Calculated properties

rhombohedral ordered Ga$_{0.5}$Al$_{1.5}$O$_{3}$ (space group R$\bar{3}$), R$\bar{3}$-ordered, unlike-pair fraction 12%
functional: PBE+D3(BJ)
remark: doubtful: it includes the strain energy of another functional's geometry
energy per atom referenced to the R3 atomic arrangement: 1.687 meV atom⁻¹

rhombohedral In$_{3}$O$_{6}$Sc (space group R$\bar{3}$), R$\bar{3}$-ordered, unlike-pair fraction 12%
functional: GGA-PBE
remark: doubtful: it includes the strain energy of another functional's geometry
energy per atom referenced to the R3 atomic arrangement: -5.910 meV atom⁻¹